DFT results

[B2GP-PLYP-D3(BJ)//ωB97X-D3(BJ)] gas-phase dissociative electron attachment e⁻ + Zr(MeCp)2Me(OMe) → Zr(MeCp)2(OMe) + CH3⁻ (remark: not checked against measurements): thermochemical threshold energy at 0 K = 2.58 eV
[RPBE//r2SCAN+rVV10] bare TiSi2 (C54) (001), reaction RuCp2 → C10H9Ru* + H* (by C-H scission, with further changes of bonds; RuCp2 = bis(cyclopentadienyl)ruthenium), 1.57 nm² supercell (remark: not checked against measurements; other bonds change too; the slab has a lower form): reaction energy (from the separated reactants to the adsorbed products, with the surface annealed) = -0.99 eV
[DD-RSH-CAM] TeZn (F-43m), interstitial Al (remark: a lower state may be missing; the guest may have taken a host atom's site; this method missed its lab check on levels): zero phonon line (electron capture at charge +2) = 1.86 eV, relaxation energy (electron capture at charge +2) = 0.35 eV, mean phonon energy (electron capture at charge +2) = 21 meV, lower bound on the Huang Rhys factor (electron capture at charge +2) = 16.4, classical barrier to nonradiative capture (electron capture at charge +2) = 1.63 eV, emission peak if radiative (electron capture at charge +2) = 1.51 eV
[ωB97X-D3(BJ)] gaseous IrS⁻, triplet, anion of: iridium monosulfide: Ir-S distance = 2.073 Å
[r2SCAN+rVV10//rev-vdW-DF2] CH3CH2CHCH2 adsorbed on Rh(211) (remark: the same calculation in rev-vdW-DF2 missed its lab check; the slab's lower magnetic state isn't used): adsorption energy (negative if bound) = -2.13 eV, formation energy (against CH4(g) and H2(g)) = 1.76 eV
[HSE06 ΔSCF on r2SCAN geometries] low quartz (O2Si), O monovacancy complexed with a F substitutional on O, charge -1, atom: Si with 3 O at 1.68 to 1.75 Å, 1 F at 1.72 Å and 1 Si at 2.37 Å, 1.2 Å from the defect (remark: such values missed their lab check; the frozen core may make Si's shifts 10 to 20% too large): core-level Si 2p binding-energy shift (relative to the perfect crystal) = -1.97 eV
[r2SCAN-D4//ωB97X-D3(BJ)] the gas-phase dissociative electron attachment e⁻ + GeH3Et → GeH2Et + H⁻ (remark: not checked against measurements): thermochemical threshold energy at 0 K = 2.79 eV
[rev-vdW-DF2] SiClF2 adspecies on the Si termination of NiSi2(111) (remark: this method missed its lab check): formation energy (against HF(g), SiH4(g), HCl(g) and H2(g)) = -4.01 eV
[HSE06-D3(BJ)//r2SCAN+rVV10] clean Si(001)-(2×1) surface, reaction BH3(g) → BH2* + H* (dissociative adsorption; BH2 goes to the As atom and H to the Si atom) at the two atoms of one dimer (bare Si and bare As), 2.36 nm² surface cell (remark: not checked against measurements; its electronic state is in doubt; the adsorbed state is at another site): adsorption energy before reaction (negative if bound) = -2.19 eV
[r2SCAN on r2SCAN+rVV10 geometries] hydroxylated monoclinic HfO2(-111), with 2.3 terminal OH and 2.3 bridging OH per nm², C atom (in C10H24MoN3; bonded to N and 3 C; C-N 1.49 Å, C-C 1.53 to 1.54 Å) of the adsorbed product of the step O-H* + Mo(NtBu)2(NMe2)2 → O-Mo(NtBu)2(NMe2)* + HNMe2, coverage 0.76 per nm² (remark: the product may have lower forms): Bader charge of C (ground state) = 0.40 e, Bader charge of C (with the core hole, counting its charge) = -0.68 e, adsorbate's gain of Bader electrons with the core hole (which overstates the charge transfer) = 0.19
[r²SCAN] MnP-type NiSi(010) surface with an annealed, randomly deposited O coverage of 7.9 nm⁻², average of 2 samples, 114 Å² surface supercell (remark: not checked against measurements): fraction of reflected electrons that keep their in-plane wavevector = 0.42, fraction of electrons reflected into another band = 0.59
[optB88-vdW on rev-vdW-DF2 geometries] Cu(111) (clean surface), ordered monolayer of the sulfonic acid C12H26O3S (R-SO3H → RSO3* + ½ H2, R = dodecyl), areal density 5.21 nm⁻², 2-molecule supercell (remark: this kind of calculation missed its lab check; such changes were mostly too negative; noisy by about 0.05 eV): change in work function on coating = -0.45 eV
[ωB97M-V/SMD//B3LYP-D4] first transition state in the aqueous cleavage of the Si-N bond of Si(OH)3-NHBH2 (a cluster model of SiBN) by acid hydrolysis with H3O⁺, 3 further explicit waters, etchant at 1 mol/L, associative path; at this point: Si-O forms: Si-N Wiberg bond order (bond to the leaving group) = 0.50, intrinsic atomic orbital charge on the central Si = 1.93 e, intrinsic atomic orbital charge on the leaving N = -0.86 e, Si-O Wiberg bond order (forming bond) = 0.06
[r2SCAN+rVV10 on rescaled rev-vdW-DF2 geometries] Zr substituting for one Mo atom at a depth of 4.4 Å in Mo(110) (remark: the same calculation in rev-vdW-DF2 missed its lab check on pure metals): substitution energy (Zr taken from solid Zr, Mo returned to solid Mo) = -0.21 eV
[LAK on r2SCAN geometries] amorphous In-Ga-Zn-O (In:Ga:Zn = 1:2:1), Ga atom (bonded to 4 O; to 5 O without the defect; 2.17 Å from the defect) at an O vacancy holding one H (charge +1; as H on metal; the missing O was bonded to 1 In and 2 Ga; nearest metals Ga at 1.8 Å, In at 1.9 Å, Ga at 2.2 Å, Ga at 3.6 Å and Ga at 3.7 Å) (remark: such values missed their lab check; a learned potential made the glass; includes a lasting rearrangement of the glass): quadrupole coupling C_Q of ⁷¹Ga = -14.7 MHz
[r²SCAN] bixbyite In2O3 (Ia-3), In monovacancy complexed with a Si substitutional on In, charge -2, on the In site with 6 O at 2.18 Å and the In site with 6 O at 2.13 to 2.23 Å, atom: Si with 4 O at 1.63 to 1.68 Å, part of the defect: Bader charge of Si (ground state) = 3.15 e
[r²SCAN] the bcc Mo(110) / MnP-type NiSi(010) junction, listed from the bottom up, matched at 12:3 surface cells, strained by up to 1%, each crystal's close-packed rows turned from the last one's by 22° (remark: an idealized interface): interlayer spacing (between the lower Mo and the upper NiSi) = 2.11 Å, shortest Mo-Si distance (between the lower Mo and the upper NiSi) = 2.47 Å, shortest Mo-Ni distance (between the lower Mo and the upper NiSi) = 2.44 Å
[PBE0-D3(BJ)] gas-phase reaction Cu(NEtMe) → Cu(NHMe) + C2H4 (remark: not checked against measurements): activation enthalpy at 298 K (one step) = 208.5 kJ/mol, activation entropy at 298 K and 1 bar (one step) = -6 J/(mol K)
[r2SCAN + spin-orbit coupling] Cu3Sn (P6_3/mmc) (remark: not checked against measurements): Fermi surface area summed over both spins = 30.7 Å⁻², mean Fermi velocity = 10.8 ×10⁵ m/s, density of states at the Fermi level = 0.251 states/(eV atom)
[rev-vdW-DF2 on r2SCAN+rVV10 geometries] single Ru adatom on free-standing pristine graphene under 2% biaxial tensile strain (remark: the same calculation in r2SCAN+rVV10 missed its lab check; the saddle is unconfirmed): energy relative to the free atom (at the transition state for passing through) = 4.93 eV
[PBEsol ΔSCF on r2SCAN+rVV10 geometries] adsorbate-free Co (0001) facet, Cl atom (bonded to Mo) of intact adsorbed MoCl5, surface coverage 1.19 nm⁻² (remark: not checked against measurements; at best metastable, as a reacted form is lower; a charge-transfer final state, so the main line may lie higher): core-level Cl 2p3/2 binding-energy shift (relative to Cl bonded to H in gaseous HCl, after adding the adsorbate-free surface's work function) = -4.64 eV
[LAK on r2SCAN geometries] amorphous In-Ga-Zn-O (In:Ga:Zn = 1:1:2), O atom (bonded to 1 In, 1 Ga and 1 Zn; 2.66 Å from the defect) at an O vacancy (charge 0; the missing O was bonded to 2 Ga and 1 Zn; nearest metals Ga at 1.5 Å, Ga at 1.8 Å, Ga at 3.2 Å, Zn at 3.3 Å and Zn at 3.4 Å) (remark: such values missed their lab check; a learned potential made the glass; includes a lasting rearrangement of the glass): quadrupole coupling C_Q of ¹⁷O = -4.64 MHz
[ωB97M-V/C-PCM//B3LYP-D4] HF2⁻ pathway for Si–O cleavage of the SiO_xN_y model cluster Si(NHSiH3)(OSiH3)(OH)-OSiH3 in water, 1 M etchant, 3 more waters treated explicitly, associative channel (remark: this method missed its lab check; the change with temperature is unreliable): log10 of the Eyring rate per bond in s⁻¹ (80 °C, 1 mol/L of etchant) = 3.8
[r2SCAN+rVV10] Y-doped polar orthorhombic HfO2 (Pca2₁) with Y on 6.25% of cation sites and charge-compensating vacancies on 1.56% of O sites, (001) film, in-plane biaxial strain +2%, a single quasi-random Hf30Y2O63 configuration: density = 9.855 g/cm³, effective polar phonon frequency = 282 cm-1